{"formula": "Y3In3Se5S", "sg": "Cm", "xc": "DFT (r2SCAN)", "volume [Å³ per atom]": 28.5}
{"formula": "(010)-oriented AlPt₃Fe₂ surface", "sg": "Cmmm, No. 65", "case": "thickness t = 17.5 Å", "xc": "DFT (r2SCAN)", "density of states within about 0.2 eV of the Fermi level [states/eV per atom]": 0.500, "spin polarisation near the Fermi level [%]": -48.38, "largest spin moment on one atom [μB]": 3.309}
{"formula": "Sc4BiAsSe2", "sg": "P2/m", "xc": "DFT (r2SCAN)", "lattice constant a [Å]": 6.848, "lattice constant b [Å]": 3.950, "lattice constant c [Å]": 6.925}
{"formula": "Zr3Pd2In", "sg": "P4/mmm", "case": "Pb substituting for In, 1 in 4", "xc": "r2SCAN+SOC", "density of states within about 0.4 eV of the Fermi level [states/eV per atom]": 0.824}
{"formula": "Pd3S2", "sg": "R32", "case": "(10-11) surface, 8.7 Å film", "xc": "DFT (LDA)", "remark": "doubtful: it includes the strain energy of another functional's geometry", "surface energy [J/m²]": 0.79}
{"formula": "MoN", "sg": "P3m1, No. 156", "case": "substitutional S on the N site, sublattice concentration 1/18", "xc": "r2SCAN+D3(BJ)", "density of states within about 0.4 eV of the Fermi level [states/eV per atom]": 0.522}
{"formula": "CuRu₃Ta₂Ti₂", "sg": "R3m, No. 160", "case": "neutral vacancy on the Ti sublattice (next to 3 Cu and 5 Ru), periodic cell with 32 atoms", "xc": "DFT (r2SCAN)", "density of states within about 0.4 eV of the Fermi level [states/eV per atom]": 0.478}
{"formula": "Ta2Nb4CN5", "sg": "C2/m", "case": "(100) surface, 16.9 Å film", "xc": "r2SCAN+SOC", "work function [eV]": 3.62}
{"formula": "Al₈Pt₄RhIr", "sg": "P2/m, No. 10", "xc": "hybrid DFT (HSE06)", "density of states within about 0.4 eV of the Fermi level [states/eV per atom]": 0.117, "energy of mixing from RhPt2Al4 and IrPt2Al4 in the R-3m structure [meV/atom]": 0.255}
{"formula": "Au5In8Sb2", "sg": "Cm", "case": "neutral In vacancy (site 3 of 8), 45-atom cell", "xc": "DFT (r2SCAN)", "remark": "doubtful: the result may have an error that comes from the set-up or the analysis", "mean outward shift of the defect site's first shell of neighbours [Å]": -0.061}
{"formula": "Hg₂CdS₃", "sg": "Imm2, No. 44", "xc": "r2SCAN+SOC", "mean electron mass [electron masses]": 0.04}
{"formula": "SnCd₂Cs₂Te₄", "sg": "C2/m, No. 12", "xc": "hybrid DFT (HSE06)", "energy of formation [eV per atom]": -0.77}
{"formula": "Ag₅F₆", "sg": "C2/m, No. 12", "case": "neutral vacancy on the Ag sublattice (site 1 of 3), periodic cell with 33 atoms", "xc": "SOGGA", "density of states within about 0.4 eV of the Fermi level [states/eV per atom]": 0.536}
{"formula": "InScZn₂K₂Cl₁₂", "sg": "C2, No. 5", "xc": "PET-MAD-S 1.6 (machine-learned potential)", "energy of formation [eV per atom]": -1.84}
{"formula": "CaPt3P", "sg": "Pm", "case": "neutral P vacancy, 30-atom cell", "xc": "rev-vdW-DF2", "density of states within about 0.4 eV of the Fermi level [states/eV per atom]": 0.347}
{"formula": "Sn₃NiRh₂La₃", "sg": "P6̄2m, No. 189", "xc": "DFT (LDA)", "remark": "doubtful: it includes the strain energy of another functional's geometry", "energy of formation [eV per atom]": -0.81}
{"formula": "Sn₄In₂CuAu", "sg": "P2/m, No. 10", "xc": "DFT (PBEsol)", "density of states within about 0.4 eV of the Fermi level [states/eV per atom]": 0.437}
{"formula": "Pb₄MgS₅", "sg": "Immm, No. 71", "case": "neutral vacancy on the S sublattice (site 3 of 3), supercell size: 30 atoms, reference: pure elements", "xc": "rVV10", "remark": "doubtful: it includes the strain energy of another functional's geometry", "defect formation energy [eV]": 2.12}
{"formula": "(101̄0)-oriented Pd₆Ge₂Sb surface", "sg": "P6̄2m, No. 189", "case": "thickness t = 12.3 Å", "xc": "optB88-vdW", "work function [eV]": 4.55}
{"formula": "(100)-oriented NiPdFe₂ surface", "sg": "I4/mmm, No. 139", "case": "thickness t = 9.0 Å", "xc": "hybrid DFT (HSE06)", "remark": "doubtful: it includes the strain energy of another functional's geometry", "surface energy [J/m²]": 1.85}
{"formula": "Al₂Ga₄BP₇", "sg": "R3m, No. 160", "case": "substitutional Cd on the Ga site (site 4 of 4), sublattice concentration 1/16", "xc": "DFT (PBEsol)", "remark": "doubtful: the moment doesn't fit the electron count, so bands are partly filled on this k-mesh", "net spin moment of the cell [μB]": 0.556, "largest spin moment on one atom [μB]": 0.085}
{"formula": "Mn₅CuS₈", "sg": "F4̄3m, No. 216", "case": "neutral interstitial Cu, supercell size: 28 atoms, reference: pure elements", "xc": "DFT (r2SCAN)", "remark": "doubtful: it includes the strain energy of another functional's geometry", "defect formation energy [eV]": 1.53}
{"formula": "(101)-oriented Au₃Ca₂Sr surface", "sg": "P4/mmm, No. 123", "case": "thickness t = 10.3 Å", "xc": "WC", "work function [eV]": 2.17}
{"formula": "(100)-oriented ZnNiCoTi surface", "sg": "I4̄m2, No. 119", "case": "thickness t = 5.8 Å", "xc": "r2SCAN+rVV10", "work function [eV]": 4.43}
{"formula": "(110)-oriented Zn₂ZrY surface", "sg": "P4/mmm, No. 123", "case": "thickness t = 9.6 Å", "xc": "HISS", "work function [eV]": 3.58}
{"formula": "(001)-oriented RhHfAs surface", "sg": "Pnma, No. 62", "case": "thickness t = 11.3 Å", "xc": "DFT (PBEsol)", "density of states within about 0.2 eV of the Fermi level [states/eV per atom]": 0.413}
{"formula": "Al₃Ni₂W₃", "sg": "P6̄2m, No. 189", "xc": "hybrid DFT (HSE06)", "calculated band gap [eV]": 0.00}
{"formula": "BiNiAsO₅", "sg": "P1̄, No. 2", "xc": "PBEsol+U", "largest spin moment on one atom [μB]": 1.819}
{"formula": "(010)-oriented Al₂Fe₂La₂C surface", "sg": "C2/m, No. 12", "case": "thickness t = 6.3 Å", "xc": "hybrid DFT (HSE06)", "remark": "doubtful: it includes the strain energy of another functional's geometry", "surface energy [J/m²]": 1.69}
{"formula": "BiAu₂Sr₂", "case": "(110)-oriented film, ~14 Å thick, indexed on the ordered crystal's axes", "xc": "hybrid DFT (HSE06)", "remark": "doubtful", "work function [eV]": 2.50}
{"formula": "RhRuNbSc", "sg": "F4̄3m, No. 216", "case": "neutral Nb-on-Rh antisite defect, periodic cell with 32 atoms", "xc": "DFT (r2SCAN)", "mean outward shift of the defect site's first shell of neighbours [Å]": 0.003, "largest shift of a host atom [Å]": 0.037}
{"formula": "(101̄0)-oriented In₂S surface", "sg": "P31m, No. 157", "case": "thickness t = 22.8 Å", "xc": "hybrid DFT (HSE06)", "remark": "doubtful: it includes the strain energy of another functional's geometry", "surface energy [J/m²]": 0.25}